Computed values

substitutional Pt on the Mo site with an adjacent H adatom in freestanding single-layer 2H-MoS$_{2}$ / rev-vdW-DF2 (remark: a lower bound, as the guest's own compounds aren't counted; not checked against measurements) / formation energy when neutral (Mo-rich, with Pt from fcc Pt and H from H2 gas): 4.41 eV / formation energy when neutral (S-rich, with Pt from fcc Pt and H from H2 gas): 1.73 eV
O$_{2}$-for-Se substitution in a suspended 2H-WSe$_{2}$ monolayer / r2SCAN+rVV10 (remark: not checked against measurements) / formation energy when neutral (from O2 gas and solid Se): -2.18 eV